Computed values

reduced-density amorphous InGaZnO4 (ρ = 5.24 g cm⁻³), In atom (bonded to 5 O; to 6 O without the defect; 3.57 Å from the defect) at interstitial H (charge -1; as a hydroxyl; nearest metals Ga at 2.4 Å, Zn at 2.5 Å, Ga at 2.6 Å, Zn at 2.6 Å and Zn at 3.0 Å) by LAK on r2SCAN geometries (remark: such values missed their lab check, which had only other elements; a learned potential made the glass; metals trap two of the electrons, and in HSE06 such forms are almost never as stable as charge +1; includes a lasting rearrangement of the glass) → ¹¹⁵In C_Q -243 MHz